Within LDA, the (100) surface of NiCuAl (space group Imm2) (6.8 Å film) is found to have a near-Fermi-level density of states (DOS, window half-width ≈ 0.2 eV) of 0.576 states/eV per atom.
Se5S (space group C2) was studied in MACE-MPA-0+D3(BJ) (machine-learned potential) (remark: doubtful: it relaxed to a cell whose proportions differ from the given one's by over 8%), where its incompressibility equals 19 GPa.
Within rev-vdW-DF2, Mo4S4SeTe3 (space group P3m1) is found to have a unit cell dimension a of 3.320 Å and a unit-cell parameter c of 26.12 Å.
Within r2SCAN+rVV10, the (100) face of HfSnO4 (space group C2/m) (d_slab = 10.5 Å) is found to have a calculated band gap E_g of 2.09 eV.
Within PBE+D3(BJ), NbW3S4Se4 (space group Pm) is found to have a unit cell dimension a of 5.636 Å, a unit-cell parameter b of 3.253 Å and a unit-cell parameter c of 12.33 Å.
Within PBEsol, the (010) face of SiGe2N4 (space group P2_1/m) (d_slab = 7.6 Å) is found to have an electron affinity (EA) of 4.90 eV.
Within PBE, a neutral Nb vacancy (V_Nb) in TaNbO5 (space group Pmm2) (simulation box of 28 atoms) is found to have an average outward displacement of the defect's nearest neighbors of -0.133 Å and a max. displacement of host atoms of 1.294 Å.
Within PBEsol, Al incorporated on the Si sublattice (Al_Si) (next to 2 Mo, 4 Pt and 2 Si) in MoPt2Si3 (space group Pmc2_1) (1-in-12 replacement) is found to have a ΔE_sub of -0.02 eV.
A (11-20) surface slab of B2NP (~7 Å thick, indexed on the ordered crystal's axes, outermost P replaced by Sb) was studied in HSE06@PBE, where its calculated minimum vertical band gap equals 1.644 eV.
F incorporated on the O sublattice (F_O) (site 2 of 2) in Mg2TiGeO6 (space group R3) (1-in-24 replacement) was studied in r2SCAN+D3(BJ)-ATM, where its calculated largest energy gap near the Fermi level equals 3.509 eV and its calculated occupied-unoccupied gap equals 0.151 eV.
Within PBE, the (11-20) face of ZnGeN2 (zinc germanium nitride) (space group R3m) (d_slab = 8.0 Å) is found to have an electron affinity (EA) of 5.07 eV.
A neutral S-on-Se antisite (site 1 of 3) in In3GaSe3S (space group P3m1) (32-atom cell, from the pure elements) was studied in PBE+D3(BJ) (remark: doubtful), where its formation energy equals -0.27 eV.
A 2D sheet of HgSbS3 (space group P-1) (thickness 1 layer) was studied in LDA, where its cleavage energy equals 0.26 J/m².
The (001) face of C49 zirconium disilicide (d_slab = 5.5 Å) was studied in AM05, where its work function equals 4.06 eV. Experiment gives ZrSi2 (Cmcm) a work function of 3.95 eV.
In3P2As (space group P3m1) was studied in PBE, where its calculated minimum vertical band gap equals 0.199 eV.
Within PBEsol, Mg2AlIn (space group P2/m) is found to have a near-Fermi-level density of states (DOS, window half-width ≈ 0.4 eV) of 0.407 states/eV per atom.
Within PBE, Al incorporated on the Ge sublattice (Al_Ge) in MnNiGe (space group P6_3/mmc) ((0001) biaxial strain ε_∥ = -2% (ordered-cell indexing), 8.33% Al) is found to have a near-Fermi-level density of states (DOS, window half-width ≈ 0.4 eV) of 0.671 states/eV per atom, a spin polarization near the Fermi level of -17.84 %, a net magnetic moment of the simulation cell (spin only) of 33.08 μB and a largest on-site spin moment of 2.767 μB.
Within PBE, a (100) surface slab of NiPt (roughly 9 Å in thickness, corresponding to a {111} face of the cubic parent) is found to have a unit cell dimension a of 2.725 Å, a unit-cell parameter b of 4.530 Å, an average distance from each atom to its closest neighbor of 2.600 Å and a vertical height h between the lowest and highest atoms of 6.606 Å.
Within PBE, the (10-10) face of wurtzite cadmium sulfide (space group P6_3mc) (d_slab = 3.6 Å) is found to have a surface energy γ of 0.24 J/m².
Within SevenNet-0 (machine-learned potential), a neutral Ge vacancy (site 5 of 9) in Ge3Si (space group P3m1) (36-atom cell, Ge-rich) is found to have a formation energy of 1.35 eV.
The (100) face of C38-type manganese aluminum germanide (d_slab = 7.7 Å) was studied in PBEsol, where its average distance from each atom to its closest neighbor equals 2.478 Å, its vertical distance between the film's topmost and bottommost nuclei equals 6.095 Å and its minimum interatomic distance equals 2.440 Å.
Within r2SCAN+rVV10, P incorporated on the Se sublattice (P_Se) (site 1 of 3) in In2Ga2Se3Te (space group P1) (+1% biaxial strain in the (100) plane (indexed on the ordered cell), 1 in 12) is found to have a ΔE_sub of 1.51 eV.
Within r2SCAN, the (11-20) face of NaBiS2 (sodium bismuth sulfide) (space group R-3m) (d_slab = 6.0 Å) is found to have an ionization potential (IP) of 4.58 eV.
Mg2AlIn3S8 (space group R-3m) was studied in LDA (remark: doubtful: it includes the strain energy of another functional's geometry), where its mixing energy relative to MgIn2S4 and MgAl2S4 in the Fd-3m structure equals 10.96 meV per atom.